Within DFT (r2SCAN), Pt4PdNi7 in P-1 is found to have a net magnetic moment μ of 0.61 μB per atom. Within DFT-PBEsol, Co3Pd4Ni in Pmm2 (-1% uniaxial strain along [010]) is found to have a net magnetic moment μ of 0.99 μB per atom. GdCoAl5 in P4/mmm, no. 123 was studied in PBEsol+U+SOC, where its net magnetic moment μ equals 1.00 μB per atom. Within DFT-PBEsol, TaNbMn2Ni4 in P4/mmm, no. 123 (-1% uniaxial strain along [001]) is found to have a net magnetic moment μ of 0.57 μB per atom. VCo5Ga6 in Immm was studied in DFT (r2SCAN), where its net magnetic moment μ equals 0.39 μB per atom. Within DFT (r2SCAN), NiPtPd4Au2 in I4/mmm, no. 139 is found to have a net magnetic moment μ of 0.33 μB per atom. Within WC, SrMnWO6 in P312, no. 149 is found to have a net magnetic moment μ of 0.33 μB per atom. Within HSEsol, BiVCl6 in R-3, no. 148 is found to have a net magnetic moment μ of 0.25 μB per atom.